{"formula": "HCHO adsorbed on Mo(110) precovered with 2.9 (CH3)3CN per nm²", "case": "1.75 nm² cell", "xc": "r2SCAN+rVV10//rev-vdW-DF2", "remark": "the same calculation in rev-vdW-DF2 missed its lab check on clean surfaces", "Ead (negative = bound) [eV]": -2.40}
{"formula": "Al(iPr-amd)Cl2 adsorbed on Al/Cu-terminated η2-CuAl(001) (axes b < c < a)", "case": "iPr-amd: N,N'-diisopropylacetamidinate", "xc": "rev-vdW-DF2", "remark": "this method missed its lab check", "Ead (negative = bound) [eV]": -1.69, "energy of formation from Al(s), CH4(g), NH3(g), HCl(g) and H2(g) [eV]": 1.33}
{"formula": "Ta(NMe2)5 adsorbed on bare In0.5Ga0.5As(110)", "case": "adsorbed as the whole molecule, 0.51 per square nanometre", "xc": "HSE06-D3//r2SCAN+rVV10", "remark": "the same calculation in r2SCAN+rVV10 missed its lab check; the alloy is an ordered stand-in", "energy of adsorption, negative when adsorption is favorable [eV]": -1.58}
{"formula": "Al(CH3CH(CH2)CH3)3 adsorbed on Al-terminated RuAl(100) precovered with 1.2 dmbd per nm²", "case": "1.61 nm² cell, dmbd: 2,3-dimethylbutadiene", "xc": "RPBE//rev-vdW-DF2", "remark": "the same calculation in rev-vdW-DF2 missed its lab check on clean surfaces", "Ead (negative = bound) [eV]": 0.74}